Simulation summary

- Fe$_4$NbRu (F$\bar{4}$3m, cubic): MACE-MPA-0 (machine-learned potential) longitudinal speed of sound in a polycrystal 5.268 km/s, transverse speed of sound in a polycrystal 2.831 km/s, elastic Debye temperature 401.2 K
- Ba$_4$CoFeO$_6$ (C2/m, monoclinic): HSE06 longitudinal speed of sound in a polycrystal 4.846 km/s, transverse speed of sound in a polycrystal 2.582 km/s, elastic Debye temperature 333.8 K
- Al$_4$ScY (F$\bar{4}$3m, cubic): PET-OMat-S (machine-learned potential) longitudinal speed of sound in a polycrystal 6.856 km/s, transverse speed of sound in a polycrystal 4.240 km/s, elastic Debye temperature 519.0 K
- EuGe$_4$Ir$_4$Sr (Cmmm, orthorhombic): r²SCAN longitudinal speed of sound in a polycrystal 4.334 km/s, transverse speed of sound in a polycrystal 2.579 km/s, elastic Debye temperature 320.4 K